Calculated properties

DFT-r2SCAN gives SrNi2AsP (I4mm) a mean atoms-in-molecules (AIM) charge on Sr of 1.42 e, a mean atoms-in-molecules (AIM) charge on Ni of 0.05 e, a mean atoms-in-molecules (AIM) charge on As of -0.72 e and a mean atoms-in-molecules (AIM) charge on P of -0.79 e.
r2SCAN+rVV10 predicts that TmTe2 (No. 129) has a small-sphere absorption in water over the 400–700 nm range of 11 μm²/μm³ and a small-sphere absorption in water over the 700–1350 nm range of 11 μm²/μm³.
r2SCAN+rVV10 gives La4IrPTe2 (No. 10) a 450 nm reflectance of 38 %, a 550 nm reflectance of 38 %, a 633 nm reflectance of 33 % and a 650 nm reflectance of 32 %.
DFT-r2SCAN predicts that HfCoNiAl (No. 216) has a mean atoms-in-molecules (AIM) charge on Hf of 1.48 e, a mean atoms-in-molecules (AIM) charge on Co of -1.30 e, a mean atoms-in-molecules (AIM) charge on Ni of -1.46 e and a mean atoms-in-molecules (AIM) charge on Al of 1.28 e.
r2SCAN+rVV10 gives La6AgSe5 (No. 12) a number of electrons in occupied 4p states per Se atom of 4.4 and an occupied Se 4p band center relative to the Fermi level of -4.31 eV.
DFT-r2SCAN gives Ba4SrSn3O12 (No. 229) a net magnetic moment μ of 0.10 μB/atom.
DFT-r2SCAN gives Ni2Pt9In (No. 123) a magnitude of the In quadrupole coupling constant of 24.9 MHz and a highest-frequency In NQR line of 4.15 MHz.
DFT-r2SCAN gives Ba2AgZn (No. 123) an elastic modulus c11 of 42.1 GPa, an elastic modulus c12 of 14.1 GPa, an elastic modulus c13 of 16.1 GPa, an elastic modulus c33 of 40.1 GPa, an elastic modulus c44 of 14.7 GPa and an elastic modulus c66 of 11.7 GPa.
DFT-r2SCAN gives HfRuB4 (No. 65) an imaginary part of the interband dielectric function at 3 eV of 16 and an imaginary part of the interband dielectric function at 5 eV of 10.
DFT-r2SCAN gives VCrMnIr (No. 216) an imaginary part of the interband dielectric function at 3 eV of 26 and an imaginary part of the interband dielectric function at 5 eV of 12.
DFT-r2SCAN predicts that Sr2Ir3PtGa4 (No. 115) has a volume per atom of 19.1 Å^3/atom.
DFT-r2SCAN gives Co3Ir7 (No. 12) a volume per atom of 13.4 Å^3/atom.
DFT-r2SCAN predicts that Mg4GaSn3 (Pmm2) has a first-neighbor distance r(Mg–Ga) of 2.74 Å, a first-neighbor distance r(Ga–Sn) of 2.82 Å and a first-neighbor distance r(Mg–Sn) of 2.87 Å.
r2SCAN+SOC gives SrMnGaP (No. 129) a magnetocrystalline anisotropy constant of 0.22 MJ/m³ and a magnetic anisotropy energy (MAE) of 0.12 meV per magnetic atom.
DFT-r2SCAN predicts that ZrCuAs2 (No. 129) has a magnitude of the Cu quadrupole coupling constant of 2.94 MHz and a highest-frequency Cu NQR line of 1.47 MHz.
DFT-r2SCAN gives Cs3(HSeO4)(SeO4) (No. 11) an electron effective mass at 22° from [101] of 0.59 m₀, an electron effective mass at 7° from [10−1] of 0.63 m₀ and an electron effective mass along the b axis of 0.67 m₀.